Calculated properties

| compound | system | functional | remark | anharmonic frequency (Morse estimate) [cm^-1] |
|---|---|---|---|---|
| amorphous InGaZnO4 with 6.9 OH per nm² | band of the O-H stretch of hydrogen-bonded OH bonded to Ga and In (the higher in wavenumber of 2 such; one mode per cell) at the reacting site before the step O-SiH2(NEt2)* + H2O → O-SiH2(OH)* + HNEt2 (earlier: SiH2(NEt2)2 binds at O-H and loses NEt2 as HNEt2), 1.2 nm² cell | r2SCAN+rVV10 | such values missed their lab check in r2SCAN+rVV10; one small patch, and a learned potential made the glass; rough for a hydrogen-bonded group | 3165 |
| Q³ α-cristobalite SiO₂(101) surface (4.9 SiOH nm⁻²) | band of the O-H stretch of hydrogen-bonded OH bonded to Si (the lower in wavenumber of 2 such; one mode per cell) at the reacting site before the step O-Ru(C5H5)(CO)2* + H2O → O-Ru(OH)(CO)2* + CpH (earlier: RuCpEt(CO)2 binds at O-H and loses Et as C2H6), 1.6 nm² cell | r2SCAN+rVV10 | such values missed their lab check in r2SCAN+rVV10; rough for a hydrogen-bonded group | 3241 |